Compound & Symmetry & System & Functional & Result \\
\hline
MgRh4Al3 & P4/mmm, tetragonal & neutral point defect v(Mg), 32-atom cell & r2SCAN+SOC & density of electronic states g(E) within roughly 0.4 eV on either side of the Fermi level 0.254 states/eV per atom \\
HfW4O12 & I4/mmm & Nb substituting for W, 1 in 16 & DFT (r2SCAN) & density of electronic states g(E) within roughly 0.4 eV on either side of the Fermi level 0.279 states/eV per atom \\
Ca3GaO & Pm-3m & - & DFT (PBEsol) & density of electronic states g(E) within roughly 0.4 eV on either side of the Fermi level 0.579 states/eV per atom \\
Sc4IrNiCu2 & R-3m & neutral Cu vacancy, 32-atom cell & DFT (PBEsol) & density of electronic states g(E) within roughly 0.4 eV on either side of the Fermi level 0.702 states/eV per atom \\
Zr2GaSb3 & P-4m2, tetragonal & neutral point defect v(Sb) (9-fold site), 24-atom cell & r2SCAN+rVV10 & density of electronic states g(E) within roughly 0.4 eV on either side of the Fermi level 0.438 states/eV per atom \\
HfNb2Ir9 & P-3m1, trigonal & - & DFT (r2SCAN) & density of electronic states g(E) within roughly 0.4 eV on either side of the Fermi level 0.444 states/eV per atom; GH 204.3 GPa; Young's modulus (Voigt–Reuss–Hill average) 507.0 GPa; NbIr3–HfIr3 mixing energy (Pm-3m endmembers as reference) -15.23 meV/atom; Poisson's ratio (Hill) 0.241; longitudinal sound speed in the polycrystalline material 5.561 km/s \\
FeAl2B2 & P4/mbm, tetragonal & - & HSEsol & density of electronic states g(E) within roughly 0.4 eV on either side of the Fermi level 0.240 states/eV per atom; spin polarisation near the Fermi level -43.07 %; largest local magnetic moment (spin contribution) 1.399 μB \\
Zr3PtNi2Zn3 & P31m, trigonal & neutral point defect v(Ni), 27-atom cell & DFT (r2SCAN) & density of electronic states g(E) within roughly 0.4 eV on either side of the Fermi level 0.672 states/eV per atom \\
cubic Pt3Al & - & point defect Pd(Al), 1 in 8 & hybrid DFT (HSE06) & density of electronic states g(E) within roughly 0.4 eV on either side of the Fermi level 0.571 states/eV per atom \\
Ca3Mg8La & R3m, rhombohedral & point defect Cu(Mg) (site 1 of 4), 1 in 32 & hybrid DFT (HSE06) & density of electronic states g(E) within roughly 0.4 eV on either side of the Fermi level 0.601 states/eV per atom \\
Ti5Ta5Si6 & Amm2, orthorhombic & neutral point defect Ti(Ta) (next to 5 Si, 4 Ta and 6 Ti), 32-atom cell & hybrid DFT (HSE06) & density of electronic states g(E) within roughly 0.4 eV on either side of the Fermi level 0.520 states/eV per atom \\
TaSn3S8 & C2/m, monoclinic & - & r2SCAN+D3(BJ) & density of electronic states g(E) within roughly 0.4 eV on either side of the Fermi level 0.164 states/eV per atom \\
CV2 & P-3m1, trigonal & - & DFT (r2SCAN) & density of electronic states g(E) within roughly 0.4 eV on either side of the Fermi level 0.531 states/eV per atom \\
NiAs-type vanadium monosulfide & - & - & DFT (r2SCAN) & density of electronic states g(E) within roughly 0.4 eV on either side of the Fermi level 0.765 states/eV per atom \\
WTi2C2Si & P63/mmc & Bi substituting for Si, 1 in 8 & hybrid DFT (HSE06) & density of electronic states g(E) within roughly 0.4 eV on either side of the Fermi level 0.350 states/eV per atom \\
La2Pd2Bi & P4/mbm, tetragonal & - & TASK & density of electronic states g(E) within roughly 0.4 eV on either side of the Fermi level 0.510 states/eV per atom \\